First-principles data

At the r²SCAN level, wolframite-type ScTaO4 shows a lattice parameter a of 4.807 Å, a b of 5.690 Å, a length of lattice vector c of 5.111 Å, a density of 6.891 g/cm^3, an average nearest-neighbor distance ⟨d_NN⟩ of 1.952 Å and a conventional unit cell angle β of 91.42 deg.
At the r²SCAN level, SrCa3S4 (P4/mmm) (remark: without LO-TO splitting) shows a highest phonon wavenumber at q = 0 (without LO–TO splitting) of 290 cm-1.
At the MACE-MPA-0 (machine-learned potential) level, LaLuCu2O2Se2 (P4mm) (+1% biaxial strain in the (100) plane) shows a volume of 17.8 Å3/atom.
At the PET-OMat-S (machine-learned potential) level, Ni4N (Pm-3m) (-2.4% biaxial strain in the (001) plane) (remark: without LO-TO splitting) shows a highest phonon wavenumber at q = 0 (without LO–TO splitting) of 665 cm-1.
At the r²SCAN level, SrRu2SiP (I4mm, #107) shows a calculated band gap of 0.00 eV.
At the BEEF-vdW level, VMoSe4 (P-6m2, #187) shows a formation enthalpy of -0.65 eV atom⁻¹.
According to r2SCAN+D3(BJ), Nb4C2SeSTe2 (Cm, #8) ((100) plane strained biaxially by +1.5%) has a volume of 18.4 Å3/atom.
At the PET-OMat-S (machine-learned potential) level, Ir4Cu (I4/m, #87) shows a formation enthalpy of 0.06 eV atom⁻¹.
According to BEEF-vdW, Ga3SbNAs3 (Amm2, #38) has a volume of 23.1 Å3/atom.
At the TM level, CaMg3H4N4 (P2, #3) shows a formation enthalpy of -0.61 eV atom⁻¹.
At the optPBE-vdW level, PbSe2 (I4/mcm) (+1.5% uniaxial strain along [100]) shows a lowest optical-branch frequency at the BZ center (negative for an imaginary mode) of -26.89 cm-1.
At the PET-MAD-S 1.6 (machine-learned potential) level, YScNb2Ge2 (P4mm, #99) shows a volume of 20.4 Å3/atom.